Calculated properties

| Formula | Space group | Case | Theory | Remark | Result | observed |
|---|---|---|---|---|---|---|
| Ga2CuRh | P2_1 | - | r²SCAN+rVV10 | - | modulus of elasticity in shear 60 GPa; tensile modulus 159 GPa | - |
| Cu17SiP9(301) slab | I-4m2 | - | r²SCAN | - | surface energy per unit area 0.7 J m⁻² | - |
| Mo2FeKO8 | P-3m1 | element: Li | r²SCAN+U | - | mean binding energy of lithium atoms in the host's interstices 2.72 eV; average Li insertion potential vs. Li metal 2.72 V; relative volume change on filling with lithium -6.2 %; energy of the Li-filled structure relative to competing phases 34 meV atom⁻¹ | - |
| KBaCaYTe4 | P2/m | neutral Te vacancy, Te-rich | r²SCAN+rVV10 | - | ΔE_f 4.4 eV | - |
| Ca3SiO | C2/c | - | r²SCAN+rVV10 | - | modulus of elasticity in shear 23 GPa; tensile modulus 57 GPa | - |
| Mg2SiO4 | R-3 | - | HSE | - | computed direct band gap 6.11 eV; mass per unit volume 2.68 g/cm3; formation energy with respect to competing phases 22 meV atom⁻¹ | Mg2SiO4 (forsterite, Pnma): band gap 8.7 eV (300 K, normal-incidence specular reflectance); Mg2SiO4 (olivine, Pnma): density 3.22 g/cm³ |
| IrNiGe2 | P2_1/c | - | r²SCAN | - | enthalpy of formation -0.4 eV/atom | - |
| InTiRh2 | P4/mmm | - | r²SCAN | - | enthalpy of formation -0.7 eV/atom | - |
| SnSi2O6 | P-1 | (001) surface | r²SCAN+rVV10 | - | ionization potential 7.7 eV | - |
| Ni3SnGe | R-3m | - | r²SCAN | - | mass per unit volume 8.65 g/cm3; formation energy with respect to competing phases 29 meV atom⁻¹; cohesive energy (E_coh) 4.44 eV/atom; N(E_F) 0.61 per eV per atom | - |
| Pb2RbIBr4(102) slab | I4/mcm | against: water | band alignment in G0W0 (on r²SCAN's bands) | about 0.8 eV more on a face of like energy | quasiparticle ionisation energy (IE) from G_0W_0 7.50 eV; G0W0 electron affinity 3.39 eV; hole driving force for water oxidation (G0W0, pH 7) 2.25 eV | - |
| half-Heusler ZrNiGe | F-43m | - | r²SCAN | - | mean atomic volume 17 Å³/atom | - |
| Sn5Ir5Os3Ta8Li3Ge3 | Pmm2 | - | DD-RSH-CAM with spin-orbit coupling | - | computed VBM–CBM gap 0.9 eV | - |
| Al2Au2Sr(112) slab | P4/nmm | - | r²SCAN | on (112), nearest to Al and Au | DFT-r2SCAN reaction barrier for NH3 dissociation starting from the free molecule and clean surface 0.14 eV; dissociation barrier of adsorbed NH3 (r2SCAN) 0.96 eV; E_TS for NH3 dissociation in r2SCAN 0.14 eV; r2SCAN final-state (FS) energy of NH3 split into neighbouring adsorbates -1.09 eV | - |
| CaTi4SiN3 | Cmcm | (010) surface | RPBE | - | E_ads(O) from RPBE -1.30 eV | - |
| VTiO4 | C2/m | - | r²SCAN+U+rVV10 | - | B_0 187 GPa | - |
| GaInTeO6 | P4_2nm | - | r²SCAN+rVV10 | - | B_0 203 GPa | - |
| Na16Li4H2(CH3)(CN2)8(NH2) | P1 | - | r²SCAN+rVV10 | - | mean atomic volume 12 Å³/atom | - |
| Sn2Hf3N2 | P-3m1 | - | r²SCAN | - | magnetic moment 0.0 μB per atom | - |
| GaVO4 | P3121 | - | r²SCAN+U | - | mass per unit volume 3.31 g/cm3; formation energy with respect to competing phases 20 meV atom⁻¹ | - |
| GaBe2Ge2N5 | P2_1 | - | r²SCAN | - | mean atomic volume 10 Å³/atom | - |
| SnO2 | Pnma | - | r²SCAN | - | mass per unit volume 6.34 g/cm3; formation energy with respect to competing phases 100 meV atom⁻¹; cohesive energy (E_coh) 4.75 eV/atom | SnO2 (cassiterite, P42/mnm): density 6.993 g/cm³; SnO2 (tetragonal, P42/mnm): cohesive energy 4.7372 eV per atom (0 K) |
| AlBeNaTe3 | Cc | Li atom occupying a Be lattice site | r²SCAN+rVV10, against HSE06's band edges | - | dopant acceptor ionization energy E_A − E_V 0.50 eV; energy separation between the deepest defect level and the nearest band edge 0.50 eV | - |
| Ni12Sr7Cs | P3m1 | - | r²SCAN+rVV10 | the magnetic order is undecided | maximum local moment m_max 0.47 μB; μ_0M 0.07 T; magnitude of the spin polarization at the Fermi level 31 %; lowest energy among non-FM spin configurations, referenced to FM 1 meV per magnetic atom | - |
| Al3SbI6 | P2_1 | - | r²SCAN+rVV10 | - | mean atomic volume 39 Å³/atom | - |
| LuBa2H3O2 | Cccm | - | DD-RSH-CAM with spin-orbit coupling | - | computed E_g^dir − E_g (DD-RSH-CAM) 0.22 eV | - |
| GeS2(100) slab | I4_1/acd | - | r²SCAN | - | surface energy per unit area 0.5 J m⁻² | - |
| Ta2Sn3Zn2O13 | P-1 | - | r²SCAN | - | modulus of elasticity in shear 79 GPa; tensile modulus 207 GPa | - |
| Zr3PS4 | R-3m | - | r²SCAN | - | enthalpy of formation -1.6 eV/atom | - |
| Zr4CN3 | Pm-3m | - | r²SCAN | - | mean atomic volume 12 Å³/atom | - |
| HfZr2S | P42/n | (001) surface | r²SCAN | - | surface energy per unit area 1.6 J m⁻² | - |
| TcMo16Zn6LiO56 | P1 | - | r²SCAN | - | modulus of elasticity in shear 14 GPa; tensile modulus 32 GPa | - |